Computed values

| Formula | Symmetry | System | Functional | Remark | Result |
|---|---|---|---|---|---|
| H2O2 adsorbed on the clean Cu2O(111) surface | - | coverage 0.81 per nm², intact | r2SCAN+rVV10 | at best metastable, as a reacted form is lower in r2SCAN+rVV10 | net Bader charge on the adsorbate 0.00 e; vacuum level shift on adsorption 0.03 eV |
| bare Cu(111) | - | C atom (bonded to 2 F, and to 2 Cu of the surface) of intact adsorbed CF2, coverage 1.14 per nm² | r2SCAN ΔSCF on r2SCAN+rVV10 geometries | not checked against measurements | core-level C 1s binding-energy shift (relative to C bonded to 2 F in gaseous CF2, after adding the adsorbate-free surface's work function) -7.02 eV; initial-state part of the C 1s shift (relative to C bonded to 2 F in gaseous CF2, after adding the adsorbate-free surface's work function) -0.17 eV; final-state (screening) part of the C 1s shift (relative to C bonded to 2 F in gaseous CF2, after adding the adsorbate-free surface's work function) -6.85 eV |
| clean (110) surface of InAs | - | neutral Se atom on As's site, 1.57 nm² cell | RPBE//r2SCAN+rVV10 | r2SCAN+rVV10 missed its lab check; may include the trapping of the dopant's carrier | segregation energy from the sixth atomic layer to the top atomic layer (negative if favourable) -0.36 eV; segregation energy from the sixth atomic layer to the second atomic layer (negative if favourable) -0.05 eV; segregation energy from the sixth atomic layer to the third atomic layer (negative if favourable) 0.06 eV; segregation energy from the sixth atomic layer to the fourth atomic layer (negative if favourable) 0.00 eV |
| hexagonal lanthana | P-3m1, trigonal | Sr(La)-H(i) complex, in its lowest form at each charge | HSE06 | the pair may not be bound; not checked against measurements | relaxation volume (charge -2, Fermi level at the valence band top) 7.6 Å³; relaxation volume (charge -2, Fermi level at the conduction band bottom) 6.0 Å³; slope of the formation energy with tensile biaxial strain in the (001) plane (charge -2, Fermi level at the valence band top) -156 meV/%; slope of the formation energy with tensile strain under uniaxial stress along [100] (charge -2, Fermi level at the valence band top, minimum over orientations) -30 meV/%; slope of the formation energy with tensile strain under uniaxial stress along [100] (charge -2, Fermi level at the valence band top, maximum over orientations) -19 meV/% |
| bare Co(0001) | - | Cl atom (bonded to 3 Co of the surface) of the adsorbed product of the step AlCl3 → AlCl2* + Cl*, coverage 1.19 per nm² | PBEsol ΔSCF on r2SCAN+rVV10 geometries | its lab check passed, but had no case like this; the product may have lower forms | core-level Cl 2p3/2 binding energy (from the Fermi level, calibrated to one measured line) 198.71 eV |
| amorphous In-Ga-Zn oxide (In:Ga:Zn = 2:3:1) | - | H atom (neighbours In at 1.94 Å (which has 5 O), In at 2.08 Å (4 O); nearest O at 2.59 and 2.65 Å) at an O vacancy holding one H (charge 0; as H on metal; the missing O was bonded to 3 In; nearest metals In at 2.0 Å, In at 2.1 Å, Ga at 2.4 Å, In at 2.6 Å and Ga at 3.1 Å) | r2SCAN | not checked against measurements; a learned potential made the glass; it may ionize in a larger cell; this form is never the stable one in HSE06 | isotropic ¹H hyperfine coupling 48.2 MHz; principal ¹H hyperfine value (smallest in size) 42.4 MHz; principal ¹H hyperfine value (middle in size) 43.5 MHz; principal ¹H hyperfine value (largest in size) 58.6 MHz |
| a-Ga-Zn-O (cation ratio Ga:Zn = 1:1) | - | Ga atom (neighbours O at 1.80, 1.88, 1.88 and 1.88 Å; nearest metal Zn at 2.96 Å), defect-free, quenched sample 7 | r2SCAN | not checked against measurements; a learned potential made the glass | initial-state Ga 1s binding-energy shift (relative to its element's mean in the defect-free film) -0.13 eV |
| amorphous Al2O3 on an amorphous In3GaZn2O8 substrate | - | O vacancy with added 2 H (charge +4; 6.8 Å into the amorphous In3GaZn2O8 from the interface; nearest its centre are O at 1.4 Å, In at 2.0 Å and In at 2.0 Å) in a stack | PBEsol on HSE06 geometries | atoms' shifts narrowly missed their lab check; one small model of the interface; includes a wider rearrangement of the stack; an unsure alignment; the passivant doesn't stay bonded at the defect; the defect has rebonded away from its first site | initial-state O 1s binding-energy shift caused by the defect (one atom 2.6 Å from the defect's centre) 0.84 eV; initial-state In 3d binding-energy shift caused by the defect (one atom 2.9 Å from the defect's centre) 0.89 eV; initial-state O 1s binding-energy shift caused by the defect (one atom 2.9 Å from the defect's centre) 1.30 eV; initial-state Zn 2p binding-energy shift caused by the defect (one atom 3.2 Å from the defect's centre) 0.73 eV; initial-state O 1s binding-energy shift caused by the defect (one atom 3.6 Å from the defect's centre) 0.76 eV; initial-state In 3d binding-energy shift caused by the defect (one atom 3.6 Å from the defect's centre) 0.35 eV |
| a-InGaZnO4 model prepared by cooling at 3 K/ps | - | O atom (bonded to 1 Ga and 3 Zn; 3.00 Å from the defect) at an O vacancy holding one H (charge -1; as H on metal; the missing O was bonded to 2 In and 1 Zn; nearest metals In at 1.8 Å, In at 1.9 Å, Zn at 2.2 Å, Ga at 3.3 Å and Zn at 3.5 Å) | LAK on r2SCAN geometries | such values missed their lab check; a learned potential made the glass; it may ionize in a larger cell; metals trap two of the electrons, and in HSE06 such forms are almost never as stable as charge +1 | quadrupole coupling C_Q of ¹⁷O -2.77 MHz |
| transition state of the gas-phase protolysis Cu(iPr-amd) + (CH3)3CNH2 → Cu((CH3)3CNH) + HiPr-amd | - | singlet path; HiPr-amd: N,N'-diisopropylacetamidine, iPr-amd: N,N'-diisopropylacetamidinate | ωB97X-D3(BJ) | - | magnitude of the imaginary frequency 1352 cm-1; total Hirshfeld charge on the first reactant's atoms 0.11 e |
| HfO2(001) (monoclinic, fluorinated, bridging F: 7.6 nm⁻²) | - | surface O atom (bonded to H and 2 Hf; 0.1 Å below the adsorbate-free surface's top heavy atom) beside reacted hexafluoroacetylacetone (enol) (split into C5HF6O2 (on Hf) and H (on O)), coverage 0.95 per nm² | r2SCAN+rVV10 | one of several forms of this termination; the surface is metastable, as it has a lower form; other products may be lower | bond length O-H 0.96 Å; shortest bond length O-Hf 2.03 Å; longest bond length O-Hf 2.16 Å |
| Al diffusion along the coincidence interface of Cu(111) with Ta-terminated trigonal Ta2N(0001) | - | matched at 13:9 surface cells, rotated by 13.9°, Ta2N strained by -1.2% and -1.2% | PBEsol | the same calculation in r2SCAN missed its lab check; an idealized interface | energy of the substitutional Al above the most stable state of Al there 0.00 eV; energy of the pair of substitutional Al and a vacancy on Cu sites above the most stable state of Al there 0.29 eV |
| α-quartz germania | - | F(O)-H(i) complex, charge 0, C1 symmetry, local vibrational mode: the 3rd highest of 3, a bend or wag of H across its bond to Ge, in a phonon gap | RPBE at r2SCAN's lattice | its lab check passed, but had no case like this; may lie within the host's longitudinal optical band | harmonic wavenumber 616 cm-1 |
| PdCl2 in its bulk form | Pnnm | etch reaction PdCl2(s) + HI(g) → PdClI(g) + HCl(g) | RPBE//r2SCAN+rVV10 | only r2SCAN+rVV10 has a lab check's verdict; another spin state is close in energy | overall reaction energy per atom removed 0.86 eV |
| bare wurtzite ZnO(10-10) surface | - | reacted ClF3 (split into ClF2 (on O and Zn) and F (on Zn)), coverage 0.75 per nm² | r2SCAN on r2SCAN+rVV10 geometries | other products may be lower | shift of the vacuum level by the adsorbate (relative to the adsorbate-free surface) 0.18 eV |
| SiH(CH3)3(a) → Si(CH3)3(a) + H(a) on the Ru(0001) surface with a preadsorbed chlorine density of 5.9 atoms/nm² | - | 1.02 nm² cell | RPBE//rev-vdW-DF2 | the clean surface's value is doubtful; it binds differently on the clean surface | energy of the transition state less that on the clean surface, both relative to the gas 0.74 eV |
| tantalum mononitride (TaN) | P-6m2, hexagonal | Li(Ta) | optB86b-vdW on r2SCAN geometries | not checked against measurements; a structure wasn't relaxed in its final electronic state | solution energy (against bulk Li and bulk Ta) 2.25 eV |
| MoO2Br2(ads) on Si-terminated t-MoSi2(112) (H precoverage = 7.3 nm⁻²) | - | 1.24 nm² cell | rev-vdW-DF2 | the surface itself rearranges; the layer rearranges into a higher form than its reference, and a lower one may exist | longest Mo-O bond length within the adsorbate 2.13 Å |
| cubic gallium(III) arsenide | - | diffusion of interstitial Mo, path: the lowest for long-range travel, charge +2 | r2SCAN | a change of spin could lower the barrier; this method missed its lab check | migration barrier at a hydrostatic volume change of -1.5% 1.548 eV; migration barrier at a hydrostatic volume change of +1.5% 1.342 eV; migration barrier at -2% biaxial strain in the (001) plane in the most favourable orientation 1.566 eV; migration barrier at +2% biaxial strain in the (001) plane in the most favourable orientation 1.289 eV; migration barrier at -1% strain under uniaxial stress along [110] in the most favourable orientation 1.465 eV; migration barrier at +1% strain under uniaxial stress along [110] in the most favourable orientation 1.395 eV |
| aqueous oxidation of the Si-As bond of SiH2(OH)-AsH2 (a cluster model of arsenic-doped silicon) by H2SO5 | - | 3 further explicit waters, etchant at 1 mol/L, its parts already together, multistep oxidation | B3LYP-D4/C-PCM | this method missed its lab check; B3LYP-D4 and ωB97M-V disagree, so the saddle may be misplaced | Gibbs energy rise at 25 °C (between the two points that set ωB97M-V's barrier) 47.5 kJ/mol |
| cleavage of CHOH* into COH* and H* on Al/Cu-terminated η2-CuAl(001) (setting with b shortest and a longest) | - | - | harmonic transition-state theory on r2SCAN+rVV10//rev-vdW-DF2 | the same calculation in rev-vdW-DF2 missed its lab check on barriers | log10 of the forward rate constant in s⁻¹ (200 °C) -3.0; log10 of the forward rate constant in s⁻¹ (300 °C) -0.1; log10 of the forward rate constant in s⁻¹ (400 °C) 2.0; log10 of the backward rate constant in s⁻¹ (300 °C, per site at unit coverages) 7.2 |
| amorphous In-Ga-Zn oxide (In:Ga:Zn = 1:2:1) | - | Zn atom (bonded to 5 O; to 4 O without the defect; 3.97 Å from the defect) at an O vacancy with one H 2.4 Å away (charge -1; as H on metal; the missing O was bonded to 3 Ga; the metals nearest to the vacant site are Ga at 1.4 Å, Zn at 2.0 Å, Ga at 2.3 Å, Zn at 3.0 Å and Ga at 3.2 Å) | r2SCAN | such values missed their lab check; a learned potential made the glass; metals trap two of the electrons, and in HSE06 such forms are almost never as stable as charge +1; the sign means little, as η is near 1 | quadrupole coupling C_Q of ⁶⁷Zn -32.2 MHz; field-gradient asymmetry η 1 |
| α-cristobalite SiO2(101) with 4.9 single silanols per nm² | - | band of the Si-O stretch of OH bonded to Si (mixed with the bend of OH bonded to Si; motion of the slab's own bonds; the higher in wavenumber of 2 such; one mode per cell) at the reacting site before the step O-SiMe3* + SiH(NMe2)3 → O-SiH(NMe2)2* + SiMe3(NMe2) (earlier: SiMe3(NMe2) binds at O-H and loses NMe2 as HNMe2), 1.6 nm² cell | r2SCAN+rVV10 | not checked against measurements | infrared intensity (per cell, field normal to the surface) 2.4 km/mol |
| Fe atom inserted into amorphous HfO2 | - | charge +1, Fermi level at mid-gap, mean over cells' lowest sites | PBEsol on r2SCAN geometries | not checked against measurements; a learned potential made the glass; the glass settled further in some cells | solution energy (against bulk Fe) 1.55 eV; solution energy (against a free Fe atom) -4.10 eV |
| rhodium silicide (RhSi) | Pnma, orthorhombic | Os in solid solution, rich limits set by the pure elements or spontaneous vacancies, ignoring other compounds | PBEsol on r2SCAN geometries | not checked against measurements | equilibrium activation energy of diffusion as an interstitial, from its most stable site (Rh-rich) 4.26 eV; equilibrium activation energy of diffusion as an interstitial, from its most stable site (Si-rich) 6.03 eV |
| MgO | Fm-3m | Sc on Mg's site next to Sc on Mg's site, charge 0, spin 1, about D2h symmetry, nucleus: O with 4 Mg at 2.00 to 2.15 Å and 2 Sc at 2.17 Å, 2.17 Å from the atom with the most spin, mean of 2 alike | r2SCAN on HSE06 geometries | - | quadrupole coupling eQVzz/h of ¹⁷O 0.92 MHz; net spin on the atom (in its Voronoi cell) 0.077 electrons |
| CuI adsorbed on the Al-terminated (001) face of θ-CuAl2 after copper preadsorption to 21.9 atoms per nm² | - | 1.46 nm² cell | rev-vdW-DF2 | this method missed its lab check on clean surfaces; the surface itself rearranges; the layer rearranges into a lower form than its reference; an adsorbed state may be short-lived; it may split as it lands; the layer has a lower arrangement that the search missed; the layer is metastable | adsorption energy (negative if bound) -3.36 eV |
| a-In-Ga-O (cation ratio In:Ga = 1:2) | - | O atom (bonded to 1 In and 3 Ga; 2.83 Å from the defect) at an O vacancy holding one H (charge +1; as H on metal; the missing O was bonded to 2 In and 1 Ga; nearest metals Ga at 1.9 Å, In at 2.7 Å, Ga at 3.0 Å, Ga at 3.2 Å and In at 3.2 Å) | HSE06 on r2SCAN geometries | such values missed their lab check; a learned potential made the glass | quadrupole coupling C_Q of ¹⁷O -2.19 MHz |
| Al–As bond cleavage in AlCl2(H2O)-AsH2 (a cluster model of AlAs) by HCl in aqueous solution | - | 3 further explicit waters, etchant at 1 mol/L, its parts already together, a path on which the metal first binds the new group | ωB97M-V/C-PCM//B3LYP-D4 | this method missed its lab check; includes the metal's uptake of water; the metal may hold too few waters | Gibbs energy of the reactant complex relative to the separated reactants (25 °C) 2.3 kJ/mol; Gibbs energy of the first transition state relative to the separated reactants (H transfer, 25 °C) 29.6 kJ/mol; Gibbs energy of the first intermediate relative to the separated reactants (with the bond whole and no new group other than water on the metal, 25 °C) -88.9 kJ/mol; Gibbs energy of the second transition state relative to the separated reactants (Al-Cl forms, 25 °C) -43.3 kJ/mol; Gibbs energy of the second intermediate relative to the separated reactants (with the bond whole and a new group other than water on the metal, 25 °C) -82.8 kJ/mol; Gibbs energy of the product complex relative to the separated reactants (25 °C) -95.3 kJ/mol |
| rhombohedral LAO | R-3c, rhombohedral | Fe(Al), in its lowest form at each charge | DD-r2SCAN | rough, as the host's stress is far from linear; the spin is unsure; the supercell may bias an open shell's anisotropy; not checked against measurements | lowest principal value of the elastic dipole (positive if it expands the crystal) (charge +1, Fermi level at the valence band top) -0.8 eV; middle principal value of the elastic dipole (positive if it expands the crystal) (charge +1, Fermi level at the valence band top) -0.3 eV; highest principal value of the elastic dipole (positive if it expands the crystal) (charge +1, Fermi level at the valence band top) 0.7 eV |
| the gas-phase ligand exchange SnHCl3 + BH3 → SnH2Cl2 + BH2Cl | - | - | transition-state theory with Eckart tunneling on r2SCAN-D4//ωB97X-D3(BJ) | not checked against measurements; overstated, as the saddle lies below the reactants | log10 of the rate constant in cm³ molecule⁻¹ s⁻¹ (100 °C, high-pressure limit) -12.0; log10 of the rate constant in cm³ molecule⁻¹ s⁻¹ (200 °C, high-pressure limit) -12.3; log10 of the rate constant in cm³ molecule⁻¹ s⁻¹ (300 °C, high-pressure limit) -12.4; log10 of the rate constant in cm³ molecule⁻¹ s⁻¹ (400 °C, high-pressure limit) -12.5 |
| aqueous oxidation of the Ge-Ge bond of GeH2-Ge on an edge of a ten-atom cage cut from germanium and capped with H, as on a (100) face (a cluster model of germanium) by H2O2 | - | 3 further explicit waters, etchant at 1 mol/L, one-step oxidation | LC-ωPBE-D3(BJ)/SMD//B3LYP-D4 | this method missed its lab check; B3LYP-D4 and ωB97M-V disagree, so the saddle may be misplaced; ωB97M-V's barriers for Ge and SiGe are far above those from measured etch rates | Gibbs energy barrier at 25 °C (largest rise from the reactants or any minimum reached first) 203.7 kJ/mol; log10 of the Eyring rate per bond in s⁻¹ (25 °C, 1 mol/L of etchant) -22.9 |